DFT results

We ran rev-vdW-DF2 on the band of the skeletal bend at C bonded to three C and N (mixed with the skeletal bend at Mo bonded to three N and O; rock of CH3 bonded to C; the 3rd highest in wavenumber of 3 such; 4 modes per cell) at the reacting site after the step O-H* + Mo(NtBu)2(NMe2)2 → O-Mo(NtBu)2(NMe2)* + HNMe2 on Q³ α-cristobalite SiO$_2$(101) surface (4.9 SiOH nm⁻²) (A$_{cell}$ = 1.6 nm²) (remark: not checked against measurements; the product may have lower forms; less sure, as it couples to atoms that were held) and found that its IR intensity per cell from the dynamic dipole normal to the surface is 9.3 km/mol. We ran PW6B95-D3(BJ)//ωB97X-D3(BJ) on gaseous IrO(acac)(CO) (acac: acetylacetonate) (remark: the singlet is spin-contaminated, so the true gap may be twice this; strong spin-orbit coupling is left out) and found that its ΔE$_{ST}$ (singlet minus triplet) is 25.2 kJ/mol. When interstitial Mn in C in Fd-3m (in the lowest form on its migration path) is calculated with r2SCAN (remark: this method missed its lab check), the relaxation volume in charge state 0 is 16.2 Å^3. When the reaction N(surface) + 3 HF(g) → 3 F(surface) + NH3(g) on β-Si$_3$N$_4$(0001) (initially 6.0 F/nm² + 6.0 NH/nm²) after 1.3 (N → 3 F) exchanges per nm² (A = 1.50 nm² per surface cell) is calculated with r2SCAN+rVV10 (remark: not checked against measurements; a rebuilt layer, which a real surface needn't reach), the mean differential reaction energy over the range from zero to this coverage is -2.43 eV and the mean ΔE$_{rxn}$ from 0.7 nm⁻² up to this coverage is -2.21 eV.